Simulation summary

orthorhombic Cu1 Pd1 Zn2 [Pmmn, #59] / r²SCAN / L* (CIELAB colour): 86 / a* value: 3 / colour coordinate b*: 17 / colour coordinate C* (CIELAB): 17
SrPt6Al12 [R-3m] / r²SCAN / C_abs/V of a small sphere in water (400–700 nm): 11 μm²/μm³ / C_abs/V of a small sphere in water (700–1350 nm): 3.3 μm²/μm³